formula & space group & case & method & remark & result \\
\hline
K4CdN2 & R-3m & - & PET-OMAD-S (machine-learned potential) & - & elastic stiffness c44 11.33 GPa; VRH Poisson's ratio 0.311; longitudinal wave speed c$_L$ in a polycrystal 3.607 km/s; S-wave velocity of the polycrystalline material 1.890 km/s; Θ$_D$ (elastic) 216.5 K \\
ZnPdLa$_2$As$_2$O$_2$ & No. 115 & under biaxial strain of +1.6% in the (110) plane & DFT (r2SCAN) & - & softest optical mode frequency at q = 0 (negative if unstable) 45.96 cm⁻¹ \\
GaAs & No. 136 & - & hybrid DFT (HSE06) & - & softest optical mode frequency at q = 0 (negative if unstable) 25.61 cm⁻¹ \\
Al$_2$B$_2$AsP$_3$ & No. 6 & - & DFT (r2SCAN) & doubtful & electron band mass 0.32 mₑ \\
Ni$_2$VZrGe$_4$ & No. 99 & constrained to the ZrTiNi$_2$Ge$_4$ lattice & DFT (LDA) & - & theoretical band-gap energy 0.0 eV \\
CuCa$_2$B & No. 160 & - & DFT (r2SCAN) & doubtful & average electron speed at the Fermi level 3.500 10⁵ m/s; ρλ along the c-axis 36.07 10⁻¹⁶ Ω m² \\
MnV$_2$ & No. 139 & - & hybrid DFT (HSE06) & - & average volume per atom 12 Å3/atom \\
Ti$_4$CN$_3$ & No. 164 & - & r2SCAN+SOC & - & average volume per atom 10 Å3/atom \\